First-principles data

- h-boron nitride (P63/mmc), vacancy–Si defect pair (V_B–Si_B), 0 charge state, lattice parameters fixed at experimental values: DFT-r2SCAN (remark: such values missed their lab check, which had only other elements) initial-state B 1s binding-energy shift from the perfect crystal (one atom 3.5 Å from the defect's centre) -0.43 eV, initial-state B 1s binding-energy shift from the perfect crystal (one atom 3.9 Å from the defect's centre) -0.06 eV